Computed values

Task: estimate the r2SCAN result for Y3Au2Al7 (R-3m).
Answer: electronic DOS at the Fermi energy 0.35 per eV per atom

Task: estimate the r2SCAN result for monoclinic CaVO2(PO4) (P21/c, #14).
Answer: elastic constant C46 -8.5 GPa

Task: estimate the r2SCAN result for tetragonal LaY4Mg5 (P4/mmm, #123).
Answer: on-site magnetic moment m_La -0.11 μ_B

Task: estimate the r2SCAN+rVV10 result for monoclinic CsSb2 (C2/m, #12).
Answer: electron effective mass for density of states calculations 0.90 m0, Nc at room temperature 2.1e+19 cm^-3, energy separation to the next conduction band 0.42 eV, hole eff. mass 0.37 m0, density of states effective mass of holes 1.9 m0 and effective DOS Nv (T = 300 K) 6.5e+19 cm^-3

Q: What does r2SCAN+U give for monoclinic LiTlPuCl5 (C2/c, #15)?
A: The atomic volume is 30.9 A^3/atom.

Task: estimate the r2SCAN result for cubic BiCu3O4 (Pm-3n, #223).
Answer: calculated energy gap including spin-orbit interaction 0.00 eV

Task: estimate the r2SCAN+rVV10 result for monoclinic RbLaP2S6 (P21/c, #14).
Answer: number of electrons in occupied 4p states per Rb atom 6.0, DOS-weighted average of E − E_VBM over occupied Rb 4p states -9.55 eV, number of electrons in occupied 5d states per La atom 1.7, number of electrons in occupied 4f states per La atom 0.2, DOS-weighted average of E − E_VBM over occupied La 4f states -1.12 eV and number of electrons in occupied 3p states per P atom 2.9

Q: What does r2SCAN give for Y6RhGa2 (P-62m)?
A: The plasma frequency is 1.60 eV, the RMS Fermi velocity is 2.53 ×10⁵ m/s, the bulk resistivity × electron mean free path is 55.8 ×10⁻¹⁶ Ω m², the minimum plasma frequency is 1.44 eV, the largest principal plasma frequency is 1.89 eV and the ρλ product along the best axis is 38.3 ×10⁻¹⁶ Ω m².

Task: estimate the r2SCAN result for NaGeNbO5 (P21/c).
Answer: CBM effective mass 1.50 m0

Task: estimate the r2SCAN+rVV10 result for orthorhombic C2H5LiO2 (Pbca, #61).
Answer: in-plane conduction-band effective mass 1.9 m0, electron effective mass for density of states calculations 4.3 m0, Nc at room temperature 2.2e+20 cm^-3, energy separation to the next conduction band 0.00 eV, hole eff. mass 9.7 m0 and in-plane hole effective mass 7.0 m0

Q: What does r2SCAN give for monoclinic CaAgVO4 (P21/m, #11)?
A: The average Bader charge of Ag is 0.68 e, the average Bader charge of Ca is 1.63 e, the average Bader charge of V is 2.22 e and the average Bader charge of O is -1.13 e.

Q: What does r2SCAN give for orthorhombic BaSrNi2As4 (Amm2, #38)?
A: The average Bader charge of Ba is 1.26 e, the average Bader charge of Sr is 1.42 e, the average Bader charge of Ni is -0.03 e and the average Bader charge of As is -0.66 e.